PBEsol predicts that the (001) face of Nb5In2 (space group C2/m) (14.7 Å thick film) has a density of states within about 0.2 eV of the Fermi level of 0.959 states/eV per atom.
vdW-DF-cx gives the (010) face of V5Cu (space group Cmmm) (6.0 Å thick film) a density of states within about 0.2 eV of the Fermi level of 1.965 states/eV per atom.
PBEsol gives the (110) surface of LaPdIn4 (space group Cmcm) (13.2 Å film) a density of states within about 0.2 eV of the Fermi level of 0.432 states/eV per atom.
HSE06 predicts that the (101) face of tetragonal U3Si (7.3 Å thick film) has a density of states within about 0.2 eV of the Fermi level of 1.140 states/eV per atom.